Sc2TiIr5B2 (scandium titanium iridium boride) (space group P4/mbm, no. 127) by DFT (r2SCAN) -> shear modulus μ 134 GPa, modulus of elasticity 341 GPa